## reaction MoHCp(CO)3* → MoHCp(CO)2* + CO* on Mo(110) precovered with 11.4 O per nm², supercell area of 1.75 nm²
optB88-vdW//rev-vdW-DF2 results
remark: the same calculation in rev-vdW-DF2 missed its lab check on clean surfaces' barriers; the layer has a lower arrangement that the search missed
energy of the activated complex relative to the reactant in the gas phase: -2.30 eV
transition-state destabilisation relative to the clean surface, both energies referenced to the gas (positive = less stable): 2.92 eV

## reaction H2* → 2 H* on Ru(0001) precovered with 0.6 cymene per nm², 1.59 nm² cell, cymene: p-cymene
optB88-vdW//rev-vdW-DF2 results
remark: the same calculation in rev-vdW-DF2 missed its lab check on clean surfaces' barriers; any barrier to entering the layer is left out
energy of the activated complex relative to the reactant in the gas phase: -0.38 eV

## reaction Ir(MeCp)(chd)* → Ir(cyclo[CH2CHCHCHCHCH])(MeCp)* + H* on Ir(211) precovered with 7.7 O per nm², 1.82 nm² cell, chd: 1,3-cyclohexadiene
r2SCAN+rVV10//rev-vdW-DF2 results
remark: the same calculation in rev-vdW-DF2 missed its lab check on clean surfaces' barriers; the barrier may be far too high, as the path may not begin at the reactant's lowest pose
energy of the activated complex relative to the reactant in the gas phase: -2.24 eV

## loss of one H atom from adsorbed CH3CH(CH3)OH to the Rh(111) surface, leaving CH3CH(CH3)O* and H*, at a chlorine precoverage of 6.0 atoms per nm², supercell area of 1.01 nm²
optB88-vdW//rev-vdW-DF2 results
remark: the same calculation in rev-vdW-DF2 missed its lab check on clean surfaces' barriers; any barrier to entering the layer is left out
energy of the activated complex relative to the reactant in the gas phase: 0.18 eV